Computed values

RbBS2, (11-20) film, about 8 Å thick; DFT-HSE06; ionization potential 4.72 eV
MnPd12Au3 (space group P4/mmm); DFT-r2SCAN; density of states within about 0.4 eV of the Fermi level 1.011 states/eV per atom; largest spin moment on one atom 4.271 μB
Hg3Te2S (space group C2); PET-OMAD-S+D3(BJ) (machine-learned potential); shear modulus (Hill average) 16.29 GPa; Young's modulus (Hill average) 42.19 GPa; highest zone-centre vibration of the computed cell 284.2 cm⁻¹; energy of mixing from HgTe and HgS in the P3221 structure 26.35 meV/atom; Poisson's ratio (Hill average) 0.295; longitudinal speed of sound in a polycrystal 2.417 km/s
sodalite-type Mg4P6N12S, silver atom occupying a magnesium lattice site, doped with 12.5% silver; DD-RSH-CAM; net spin moment of the cell 1 μB; largest spin moment on one atom 0.285 μB
ZrPdGe (0 1 0) (space group Pnma), d_slab = 7.9 Å; DFT-PBEsol; surface energy 2.28 J/m²
Li5ReN4 (0 1 0) (space group Pmmn), d_slab = 10.0 Å; DFT-PBEsol; surface energy 0.98 J/m²
Cs5Nb2S4Br9 (space group Immm), neutral hydrogen interstitial defect, 40-site supercell; DFT-PBEsol; net spin moment of the cell 1 μB; largest spin moment on one atom 0.274 μB
TiTe (space group P4/nmm); DFT-r2SCAN; calculated band gap 0.00 eV
Na3H2I (1 0 0) (space group Immm), d_slab = 8.6 Å; DFT-HSE06; distance between the film's outermost nuclei 6.689 Å; shortest distance between two atoms 2.231 Å
Zr2PtNi (space group Pmn21); SevenNet-l3i5 (machine-learned potential); volume 18.2 Å³ per atom
Mg3SnSTe2Se (space group Cm); DFT-PBEsol; formation energy -0.84 eV per atom
Ga3Al4As7 (space group Imm2), neutral arsenic-on-aluminum antisite (site 1 of 2), pure-element reservoirs, 28-atom supercell; PET-OMat-S (machine-learned potential); formation energy 2.11 eV
γ-TeO2; DSH; calculated widest gap near the Fermi level 5.053 eV; calculated gap between filled and empty levels 5.053 eV [measured: TeO2 (α, P41212): optical gap = 3.75 eV]
LaAuCu2 (11-20) (space group R3m), d_slab = 4.3 Å; DFT-PBEsol; work function 3.99 eV
WAlN2 (space group P3m1); DFT-PBEsol; lowest optical phonon at the zone centre (negative if imaginary) 67.18 cm⁻¹
In2Al5As7 (space group R3m), zinc atom occupying an indium lattice site (site 1 of 2), substituted fraction x = 1/6; DFT-PBEsol (remark: doubtful: it relaxed to a cell whose proportions differ from the given one's by over 8%); net spin moment of the cell 0.175 μB; largest spin moment on one atom 0.025 μB